Crystal, System, Method, Remark, Result
bare Nb(110) substrate, "ordered monolayer of the thiol C8H18S (R-SH → RS* + ½ H2, R = octyl), molecular coverage 4.34 nm⁻², 1 per periodic cell", optB88-vdW on rev-vdW-DF2 geometries, not checked against measurements; noisy by about 0.05 eV, work function of the bare surface 4.71 eV
amorphous gallium zinc oxide with an atomic Ga:Zn ratio of 1:2, "Zn atom (bonded to 4 O; 3.63 Å from the defect) at interstitial H (charge -1; as H on metal; nearest metals Ga at 1.6 Å, Ga at 2.4 Å, Zn at 3.0 Å, Zn at 3.2 Å and Zn at 3.3 Å)", LAK on r2SCAN geometries, such values missed their lab check; a learned potential made the glass; usually not the lowest form at this charge; includes a lasting rearrangement of the glass, ⁶⁷Zn quadrupolar coupling constant C_Q 33.6 MHz